ordered InP0.75As0.25 (I2_12_12_1, #24), v_{As}^×, 32-atom cell | r2SCAN meta-GGA (remark: doubtful: the moment doesn't fit the electron count, so bands are partly filled on this k-mesh) | net magnetic moment of the simulation cell (spin only) 0.556 μ_B | maximum atom-resolved spin moment 0.039 μ_B
BaCu3O4 (Cmmm, #65), Lu_{Ba}, 1 in 4 | r²SCAN+D3(BJ) (remark: doubtful: the moment doesn't fit the electron count, so bands are partly filled on this k-mesh) | net magnetic moment of the simulation cell (spin only) 3.902 μ_B | maximum atom-resolved spin moment 0.558 μ_B
ZrTiI4, Nb substituting for Zr in a sheet, 1 in 6 | HISS | net magnetic moment of the simulation cell (spin only) 1 μ_B | maximum atom-resolved spin moment 1.582 μ_B
Zn2SiO4-I, Au_{Zn} (site 1 of 2), 1 in 12 | r²SCAN+D3(BJ) | net magnetic moment of the simulation cell (spin only) 1 μ_B | maximum atom-resolved spin moment 0.363 μ_B
Hf2ZrS4Se2 (P-3m1, #164), Zr_{i}^×, 36-atom cell | r2SCAN meta-GGA (remark: doubtful) | net magnetic moment of the simulation cell (spin only) 0.444 μ_B | maximum atom-resolved spin moment 0.044 μ_B
BaRuSbO6 (P312, #149), Cu_{i}^×, 27-atom cell | rMS-RPBEl | net magnetic moment of the simulation cell (spin only) 8 μ_B | maximum atom-resolved spin moment 1.612 μ_B
HgZn3Se2Te2 (R3m), Fe substituting for Zn (site 2 of 3), 1 in 12 | r²SCAN+rVV10 (remark: doubtful: the run may have ended in a false, metastable or unconverged electronic or spin state) | net magnetic moment of the simulation cell (spin only) 3.993 μ_B
Sr2LaTaO6 (P21/c), neutral Sr vacancy, 40-atom cell | MGGAC | net magnetic moment of the simulation cell (spin only) 0.013 μ_B | maximum atom-resolved spin moment 0.004 μ_B
MgZn3Se2Te2 (P3m1), Sb substituting for Zn (next to 1 Se and 3 Te), 1 in 12 | r2SCAN meta-GGA (remark: doubtful) | net magnetic moment of the simulation cell (spin only) 0.333 μ_B | maximum atom-resolved spin moment 0.112 μ_B
Li2VGeO5 (P4/nmm, #129), Mg_{Li}, 12.5% Mg | DFT (PBEsol) | net magnetic moment of the simulation cell (spin only) 5 μ_B | maximum atom-resolved spin moment 0.931 μ_B
CaSiN2 (Pna2_1, #33), Ge_{N} (site 2 of 2), 1 in 16 | r2SCAN meta-GGA | net magnetic moment of the simulation cell (spin only) 1 μ_B | maximum atom-resolved spin moment 0.259 μ_B
Li4CuCl5 (R3m, #160), Mg_{Li} (site 3 of 4), 1 in 16 | HSE06 hybrid DFT (remark: doubtful) | net magnetic moment of the simulation cell (spin only) 0.500 μ_B | maximum atom-resolved spin moment 0.050 μ_B
NiSe2O5 (C2/c, #15), Fe_{Ni}, 1 in 4 | BEEF-vdW | net magnetic moment of the simulation cell (spin only) 2.046 μ_B | maximum atom-resolved spin moment 3.610 μ_B
In6P4AsSb (P3m1, #156), Ge_{As}, 1 in 4 | HSE06 hybrid DFT (remark: doubtful) | net magnetic moment of the simulation cell (spin only) 0.000 μ_B | maximum atom-resolved spin moment 0.000 μ_B
Cu2CrS4, Cu_{S}^× in a sheet, 28-atom cell | vdW-DF2 | net magnetic moment of the simulation cell (spin only) 1 μ_B | maximum atom-resolved spin moment 0.516 μ_B
BiTaO4 (P-1), Mo substituting for Bi (site 2 of 2), 1 in 4 | WC | net magnetic moment of the simulation cell (spin only) 3 μ_B | maximum atom-resolved spin moment 2.331 μ_B